Calculated properties

We ran r2SCAN on the pair formed by an off-center O_Ir substitutional defect and an interstitial H atom in iridium (Fm-3m) (108-site cell, pair separation 2.38 Å, no common host neighbours, H with 3 and O with 3 Ir neighbours) and found that its displacement of O off the lattice site is 1.11 Å.